Computed values

Task: estimate the r2SCAN result for Nb on W's site in W (space group Pm-3n) (the lowest of the inequivalent sites).
Answer: Bader charge of Nb 0.90 e, magnetic moment of Nb 0 μB, relaxation volume 1.8 Å³ and shortest Nb-W distance 2.54 Å

Task: estimate the r2SCAN+rVV10 result for initially bare rutile TiO2(110), after replacing 1.7 O per nm² by S (1.15 nm² slab cell) (remark: from a provisional projection; sensitive to the slab's thickness).
Answer: mean ICOHP of the intact back bonds to O before the modification (surface Ti bonded to 1 S of the added atoms) -4.13 eV and mean ICOHP of the intact back bonds to O after the modification (surface Ti bonded to 1 S of the added atoms) -4.39 eV

Q: What does LDA on r2SCAN+rVV10 geometries give for a shorted capacitor of polar (Pca21) ZrO2 (001) between W(110) electrodes (8 cation planes thick, bcc W strained to fit the film, abrupt single-domain model, polarization counted from cubic fluorite, with 1/2 F added for each outermost cation at its top interface, at the top electrode) (remark: the same calculation in r2SCAN+rVV10 missed its lab check; includes any change in the interface's bonding)?
A: The change in the electron barrier on polarization switching (pointing away from the electrode minus toward it) is -0.42 eV.

Task: estimate the r2SCAN+rVV10 result for the band of the bend of CH bonded to two C and Mo (mixed with the bend of CH bonded to two C and two Mo; the 3rd highest in wavenumber of 6 such; 2 modes per cell) at the reacting site after the step aniline → NHPh* + H* (aniline dissociates at a bond to H) on clean Mo(110) (1.1 nm² per periodic cell) (remark: such values missed their lab check in r2SCAN+rVV10; the product may have lower forms).
Answer: harmonic wavenumber of the band's lowest mode 1086 cm-1 and harmonic wavenumber of the band's highest mode 1095 cm-1

Task: estimate the r2SCAN result for the 11 O atoms (those within 4 Å of the defect) at interstitial H (charge -1; as H on metal; nearest metals Ga at 1.7 Å, In at 2.1 Å, Zn at 3.5 Å, Ga at 3.6 Å and Ga at 3.8 Å) in non-crystalline In–Ga–Zn oxide with [In]:[Ga]:[Zn] = 1:2:1 (remark: not checked against measurements; a learned potential made the glass; usually not the lowest form at this charge; includes a lasting rearrangement of the glass; without the cell's charged background, about 0.2 eV higher per unit of positive charge).
Answer: mean initial-state O 1s binding-energy shift (relative to the same atoms without the defect) -0.04 eV

Q: What does ωB97X-D3(BJ) give for gaseous Hf(SiCl3)(NMe2)3⁺ (doublet, rearranged, cation of: tris(dimethylamido)(trichlorosilyl)hafnium)?
A: The Hirshfeld charge on the Hf atom is 0.59 e and the Hirshfeld spin population on the Hf atom is 0.00.

Q: What does optB88-vdW//rev-vdW-DF2 give for the reaction Cu(acac)2* → Cu(acac)* + acac* on Al/Cu-terminated θ-CuAl2(101) (acac: acetylacetonate) (remark: the same calculation in rev-vdW-DF2 missed its lab check; it probably has a faster way to split; no saddle was found on the path; further bonds break past the saddle)?
A: The energy of the proposed path's top above the adsorbed reactant is 0.00 eV and the energy of the proposed path's top relative to the gas-phase reactant is -4.74 eV.

Q: What does DD-PBE0 on HSE06 geometries give for Ni on Si's site in Si2N2O (space group Cmc21) (charge +1, spin 5/2, about C1 symmetry, nucleus: Si with 1 O at 1.61 Å and 3 N at 1.71 to 1.76 Å, 3.12 Å from the atom with the most spin) (remark: the isotropic part lacks core polarization)?
A: The isotropic ²⁹Si hyperfine coupling a is 4.76 MHz and the axial ²⁹Si hyperfine coupling b (A∥ = a + 2b) is -0.31 MHz.

Q: What does r2SCAN with HSE06 band edges + a polaron self-interaction correction give for substitutional Ba on the Sc site (BaSc) in C-type Sc₂O₃ (substitutional site 8a, coordination number 6 with O ligands, mean bond length at the site 2.12 Å) (remark: a charge may not be stable; such peaks were too low in GaN; this method missed its lab check on levels)?
A: The emission peak if radiative (electron capture at charge 0) is 3.34 eV.

Q: What does rev-vdW-DF2 give for the reaction ZrCp2* → Zr(Cp)* + (Cp)* on Al-terminated D023-ZrAl3(110) (remark: this method missed its lab check; the saddle is mainly another motion than the bond's breaking)?
A: The activation barrier from the adsorbed reactant is 0.32 eV.

Task: estimate the TASK on r2SCAN+rVV10 geometries result for a short-circuited Mo(110)/ZrO₂(001)/Mo(110) capacitor with a polar Pca2_1 film (8 cation planes thick, bcc Mo strained to fit the film, abrupt single-domain model, polarization counted from cubic fluorite, with 1/2 O removed for each outermost cation at its top interface) (remark: not checked against measurements; such voltages were far off in lab checks, mostly with the wrong sign).
Answer: built-in voltage (top electron barrier minus bottom, at zero displacement field) -0.25 V

Task: estimate the r2SCAN on r2SCAN+rVV10 geometries result for an N atom (bonded to 2 C and Si, and to Si of the surface) of intact adsorbed SiMe2(NMe2)2 on α-cristobalite SiO2(101) with 4.9 F per nm² (coverage 0.61 per nm²).
Answer: Bader charge of N (ground state) -1.52 e, Bader charge of N (with the core hole, counting its charge) -1.33 e and adsorbate's gain of Bader electrons with the core hole (which overstates the charge transfer) 0.13

Task: estimate the r2SCAN+rVV10 on rev-vdW-DF2 geometries result for an ordered monolayer of the amine C18H39N (R-NH2 → RNH2*, R = octadecyl) on bare Ru(0001) (5.29 molecules per nm², 1 per cell) (remark: not checked against measurements).
Answer: reaction energy per molecule (from the uncoated surface and the gas, negative if favourable) -2.44 eV and work function of the uncoated surface 5.16 eV

Q: What does TASK give for nitrogen substituting for oxygen near the interface of amorphous Al₂O₃ on amorphous InGaZnO₄ (interface 2, depth 0.6 Å into a-InGaZnO₄, CN(Al) = 1, CN(Ga) = 1, CN(In) = 1) (remark: one site in one model; the glass itself may hold the carrier; the same calculation in HSE06 missed its lab check)?
A: The transition level above valence band of amorphous InGaZnO4 (0/-1) is 1.63 eV.

Task: estimate the PBE0-D3(BJ)/SMD//B3LYP-D4 result for aqueous-phase scission of the silicon–oxygen bond in Si(OH)F₂-OSiH₃ (a molecular model for SiO₂) by HF (no further explicit solvent waters, etchant at 1 M, associative pathway) (remark: this method missed its lab check; the change with temperature is unreliable).
Answer: log10 of the Eyring rate per bond in s⁻¹ (80 °C, 1 mol/L of etchant) -2.3

Task: estimate the HSE06 result for substitutional Be on the Ge site (BeGe) in α-GeSe (space group Pnma).
Answer: distance from the Be atom to its nearest neighbour, Se (charge 0) 2.12 Å and displacement of the Be atom from the lattice site (charge 0) 1.00 Å

Q: What does RPBE//r2SCAN+rVV10 give for the reaction NMe2* → NMe* + CH3* (ligand's decomposition on a metal; following HNMe2 → NMe2* + H) on clean Pt(111) (in-plane supercell area 1.07 nm²) (remark: not checked against measurements; its electronic state is in doubt; the initial surface has a lower form)?
A: The reaction energy is -0.09 eV and the reaction energy (to the product, at the best site found) is -0.56 eV.

Q: What does PBEsol on rescaled r2SCAN geometries give for Cl in an interstitial position (Clᵢ) in tantalum nitride Ta₂N (space group P-31m) (alternative local-minimum site for Cl (6 Ta, 1 N neighbours, host N displaced off lattice), 2.06 Å from the nearest ideal Ta position) (remark: not checked against measurements; the lowest interstitial has a host atom off its site, which may take a high barrier to reach)?
A: The relative energy (above r2SCAN's most stable site, which has Cl next to 6 Ta and 1 N, host N displaced off the lattice sites; without zero-point energy) is 0.07 eV.

Q: What does harmonic transition-state theory on rev-vdW-DF2 give for the dissociation step N₂(a) → 2 N(a) over Rh(211) with an adlayer of 9.4 NH per nm² (slab cell with a surface area of 1.07 nm²) (remark: this method missed its lab check on clean surfaces' barriers; the barrier may be too high, as the path starts above the reactants' lowest state; the layer rearranges into a higher form than its reference, and a lower one may exist)?
A: The log10 of the forward rate constant in s⁻¹ (200 °C) is -17.5, the log10 of the forward rate constant in s⁻¹ (300 °C) is -12.5, the log10 of the forward rate constant in s⁻¹ (400 °C) is -9.0 and the log10 of the reaction probability per collision from the gas (300 °C, if the layer doesn't block it) is -25.7.

Task: estimate the HSE06 ΔSCF on r2SCAN geometries result for a metal with a share of the trapped electrons at an O vacancy holding one H (charge -1; with two electrons trapped on metals) in amorphous Ga-Zn oxide (Ga:Zn = 5:1) (remark: not checked against measurements; a learned potential made the glass; some sites include a lasting rearrangement of the glass).
Answer: scatter (1σ) of the core-level Ga 2p binding-energy shift (over 52 sites where that is Ga) 0.25 eV

Task: estimate the TASK result for interstitial H near the interface of orthorhombic HfO2(100) on amorphous SiO2 (1.0 Å into the amorphous SiO2 from interface 2, bonded to 1 O at charge +1, bonded to 1 Hf + 1 Si at charge -1) (remark: one site in one model; the H stays a proton, with its electrons on the stack's own atoms; the same calculation in HSE06 missed its lab check).
Answer: effective correlation energy U (charge 0) -2.22 eV

Q: What does r2SCAN give for Ga on Al's site next to N on O's site in alpha-Al2O3 (space group R-3c) (charge +2, C1 symmetry, atom: the defect's N, with 1 O and 3 Al as neighbours)?
A: The single-atom (Einstein) wavenumber (stiffest axis, with all other atoms held) is 700 cm-1, the single-atom (Einstein) wavenumber (middle axis, with all other atoms held) is 586 cm-1 and the single-atom (Einstein) wavenumber (softest axis, with all other atoms held) is 430 cm-1.

Q: What does ωB97M-V/C-PCM//B3LYP-D4 give for H₃O⁺-assisted hydrolysis of GeH₃–SiH₃ (a cluster mimicking SiGe) at the Ge–Si bond in water (explicit solvation by 3 extra waters, 1 molar etchant, direct channel, not via an adduct) (remark: this method missed its lab check; ωB97M-V's barriers for Ge and SiGe are far above those from measured etch rates)?
A: The Gibbs energy barrier at 25 °C (largest rise from the reactants or any minimum reached first) is 208.0 kJ/mol and the log10 of the Eyring rate per bond in s⁻¹ (25 °C, 1 mol/L of etchant) is -23.7.

Task: estimate the PBEsol on HSE06 geometries result for the Al-F pair (AlHf–FO) in ordered Hf₀.₅Zr₀.₅O₂ (space group Pc) (polar orthorhombic phase, Hf and Zr in alternate (001) planes, charge +1, spin 1/2, on the O site with 2 Hf and 1 Zr at a mean 2.11 Å, about C1 symmetry, nucleus: Hf with 7 O at 2.01 to 2.46 Å, 2.46 Å from the atom with the most spin) (remark: a lower, rearranged state exists).
Answer: net spin on the atom (in its Voronoi cell) -0.007 electrons

Q: What does rev-vdW-DF2 give for CH₂CCHC* → CHCCHC* + H* on Si-terminated HfSi(210) (b < c < a)?
A: The C-H distance in the transition state (breaking bond) is 1.78 Å, the magnitude of the transition state's imaginary frequency (rigid slab) is 943 cm-1, the net Bader charge on the adsorbate in the transition state is -2.80 e and the zero-point correction to the forward barrier is -0.17 eV.

Task: estimate the RPBE//rev-vdW-DF2 result for the surface reaction SiH₃CH₃* → SiH₂CH₃* + H* on silicon-terminated TaSi₂(10-12) precovered with 7.9 CH₃/nm² (slab cell with a surface area of 1.53 nm²) (remark: the layer has a lower arrangement that the search missed; the surface itself rearranges; counts from the reactant's rearranged layer; the top may be too high, as its layer is in a higher form than the reactant's; only an estimate, as no saddle converged).
Answer: energy of the transition state relative to the gas-phase reactant 1.12 eV and energy of the transition state less that on the clean surface, both relative to the gas 1.11 eV

Q: What does HSE06//r2SCAN+rVV10 give for the reaction HF(g) → HF(surface, split or whole) on rearranged fluorinated hex-La₂O₃(0001) carrying F and 6.7 adsorbed HF per nm² (1.20 nm² slab cell) (remark: not checked against measurements; a rebuilt layer, which a real surface needn't reach)?
A: The mean reaction energy (from zero up to this coverage) is -1.48 eV and the mean reaction energy (from 5.0 per nm² up to this coverage) is -1.48 eV.

Q: What does r2SCAN with semicore states give for a Ga atom (bonded to 5 O at 1.85 to 2.24 Å) in amorphous Ga-Zn mixed oxide with a molar Ga-to-Zn ratio of 2:1 (no defects, quench #6) (remark: such values missed their lab check; a learned potential made the glass)?
A: The quadrupole coupling C_Q of ⁷¹Ga is -15.8 MHz.

Q: What does r2SCAN give for an In atom (bonded to 6 O; 3.94 Å from the defect) at an O vacancy (charge +2; the missing O was bonded to 3 In and 1 Ga; nearest metals In at 2.1 Å, In at 2.2 Å, In at 2.6 Å, Ga at 2.6 Å and In at 3.6 Å) in amorphous In-Ga oxide (In:Ga = 3:1) (remark: not checked against measurements; a learned potential made the glass; without the cell's charged background, about 0.2 eV higher per unit of positive charge; with the core hole its sign may differ)?
A: The initial-state In 1s binding-energy shift (relative to its element's mean in the defect-free film) is 0.34 eV and the initial-state In 1s binding-energy shift (relative to the same atom without the defect) is 0.29 eV.

Task: estimate the r2SCAN result for an O atom (bonded to 1 In, 1 Ga and 1 Zn; 3.79 Å from the defect) at interstitial H (charge -1; as H on metal; nearest metals Zn at 1.7 Å, Zn at 1.7 Å, Zn at 3.1 Å, Zn at 3.1 Å and Zn at 3.3 Å) in amorphous In-Ga-Zn oxide (In:Ga:Zn = 1:3:6) (remark: not checked against measurements; a learned potential made the glass; usually not the lowest form at this charge; without the cell's charged background, about 0.2 eV higher per unit of positive charge; with the core hole its sign may differ).
Answer: initial-state O 1s binding-energy shift (relative to its element's mean in the defect-free film) 0.06 eV and initial-state O 1s binding-energy shift (relative to the same atom without the defect) 0.01 eV

Task: estimate the r2SCAN result for a V_N–S complex near the Si₃N₄/polar GaN interface (d = 1.4 Å into GaN, interface 1: Ga-polar GaN(0001)/Si₃N₄) (remark: one site in one model; shallow levels aren't counted).
Answer: stable charge across the gap of GaN 1 e

Task: estimate the LDA on r2SCAN+rVV10 geometries result for a PbZr₀.₅Ti₀.₅O₃(001) thin-film capacitor (polar tetragonal P4mm phase) with TiC(001) electrodes at zero bias (short circuit) (16 cation planes thick, ending in (Zr,Ti)O2 below and PbO above, ordered alloy, rock-salt TiC strained to fit the film, abrupt single-domain model, at the bottom electrode) (remark: the same calculation in r2SCAN+rVV10 missed its lab check; the electrode is strained by up to 7.7%; carriers spilled into the film in r2SCAN+rVV10, so barriers and fields reflect a pinned band edge, not the interface; includes any change in the interface's bonding).
Answer: change in the electron barrier on polarization switching (pointing away from the electrode minus toward it) 0.89 eV